Computed values

According to DFT (r2SCAN), the (10-14) KNdTe2 surface in R-3m (remark: 4f levels left out) has an ionization potential (IP) of 4.80 eV.
According to DFT (r2SCAN), ScPt in P63/mmc has a B_0 of 126 GPa.
According to r2SCAN+U, Y3Bi5O12 in I2_13 has a modulus of rigidity (G) of 36 GPa and an E of 92 GPa.
At the r2SCAN+rVV10 level, CaPbS2 in Cmmm shows a computed bandgap of 2.37 eV.
According to DFT (r2SCAN), Li4Mo4N7 in R3m has a cell volume per atom of 10.3 Å³/atom.
According to DFT (r2SCAN), Au3In7 in Im-3m has a formation energy from the elements of -0.19 eV/atom.
At the DFT (r2SCAN) level, LiIr3Ge2 in Pnma shows a formation energy from the elements of -0.28 eV/atom.
At the DFT (r2SCAN) level, Sm2ErAu3Sb4 in I-42d (remark: 4f levels left out) shows a computed lowest direct bandgap of 0.85 eV.
According to DFT (PBEsol), the (10-10) Ta6CN2 surface in P-31m has a work function of 3.91 eV.
According to DFT (PBEsol), the (0001) anti-CdI2-type dititanium oxide surface has a surface formation energy of 1.86 J/m².
According to DFT (r2SCAN), Cs2KYH6 in Fm-3m has a modulus of rigidity (G) of 12 GPa and an E of 29 GPa.
At the a learned potential, on slabs that it relaxed and DFT didn't level, Na2Ba3Bi2Zn2Zr2O7 in I4/mmm shows a weighted surface energy ⟨γ⟩ from the Wulff construction (slabs optimised with an ML potential, not with DFT) of 0.64 J/m², a surface area share of the dominant form in the equilibrium morphology (slabs relaxed by ML potential, not DFT) of 46 %, a flatness of the Wulff construction from slabs optimized with a machine-learned interatomic potential and not with DFT of 1.81, an elongation of the equilibrium crystal shape from slabs relaxed with a machine-learned potential rather than DFT of 1 and a sphericity of the equilibrium crystal shape from slabs relaxed with a machine-learning potential rather than DFT of 0.85.
According to DFT (r2SCAN), Zr3W2Si3C in P6_3/mcm has a formation energy from the elements of -0.73 eV/atom.
At the DFT (r2SCAN) level, the (001) Ni3Cu6Ag2Au2Al6 surface in I4/mmm (NSP calculation) shows a surface formation energy of 0.93 J/m².
At the hybrid DFT (HSE06) level, Be2GaGe2N5 in C222_1 shows a computed bandgap of 4.40 eV.
At the hybrid DFT (HSE06) level, Mg4Ti3O10 in P-1 shows a computed lowest direct bandgap of 4.63 eV, a ρ of 3.59 g/cc and a decomposition energy (negative if stable) of 45 meV per atom.
According to DFT (r2SCAN), Sc6HfSe8 in P4_332 has a computed bandgap of 0.00 eV.
At the hybrid DFT (HSE06) level, LiVSiO4 in Pnma shows a formation energy from the elements of -2.73 eV/atom.
At the DFT (r2SCAN) level, the (11-1) NiPd3Cu2In2 surface in C2/m (NSP calculation) shows a surface formation energy of 1.27 J/m².
At the HSEsol level, MgScReN4 in P4_122 shows a cell volume per atom of 11.4 Å³/atom.
According to r2SCAN+rVV10, the (010) Ag2CdSnSeS3 surface in Cm (remark: perhaps lowered by a distortion) has a surface formation energy of 0.57 J/m².
According to hybrid DFT (HSE06), Na5WSbSe8 in Pnc2 has a computed bandgap of 1.85 eV.
At the DFT (r2SCAN) level, Ni16GaSi31 in R3m shows a magnetic moment per atom of 0.00 μB/atom.
At the r2SCAN, against HSE06's band edges level, a hydrogen interstitial defect in zinc pyroarsenate in C2/c shows a donor ionisation energy (E_C − E_D) of 1.15 eV, an E_A − E_V of 3.01 eV, a depth ΔE of the deepest defect level from the closer of E_c and E_v of 1.15 eV and a formation energy of H_i⁺ at the VBM relative to H2 gas of -2.02 eV.